DFT results

low-density a-InGaZnO₄ model with ρ = 4.75 g·cm⁻³, O atom (of a hydroxyl; neighbours Ga at 2.04 Å (which has 5 O), In at 2.26 Å (5 O), In at 2.42 Å (6 O); H at 0.976 Å; 0.98 Å from the defect) at interstitial H (charge +1; as a hydroxyl; nearest metals Ga at 2.5 Å, In at 2.8 Å, In at 2.9 Å, In at 3.0 Å and In at 3.0 Å), smeared by 1 eV, energy axis anchored to the peak position measured for ZnO / r2SCAN with a full core hole (remark: not checked against measurements; a learned potential made the glass; includes a lasting rearrangement of the glass) / peak cross-section of the O K-edge absorption (1st of 2 peaks): 1.84 Mb / peak cross-section of the O K-edge absorption (2nd of 2 peaks): 0.52 Mb